* oxygen adsorbed on a single atomic layer of platinum on gold (111) subjected to -2% strain: PET-MAD (a learned potential) O adsorption energy at 1/4 ML -2.36 eV, O adsorption energy from 1/4 to 1/2 ML -1.56 eV, O adsorption energy from 1/2 to 1 ML -0.271 eV, upright O vibration at 1/4 ML 398 cm⁻¹
* O-covered Cu(111): BEEF-vdW (VASP, free layers: 2, k points: 12, layers: 4) O adsorption energy at 1/4 ML -1.39 eV, O adsorption energy from 1/4 to 1/2 ML -0.116 eV, change in work function at 1/4 ML 1.05 eV
* Σ17(410) GB in Cu with S occupying interstitial position 1: LDA (SIESTA, on a learned potential's structure, basis: double-ζ polarised) specific resistance 0.6745 fΩ m²
* Ru grain boundary on (10-13) with its tightly packed Ru atom replaced by S: r2SCAN (our DFT code, on a learned potential's structure) specific resistance 0.5332 fΩ m²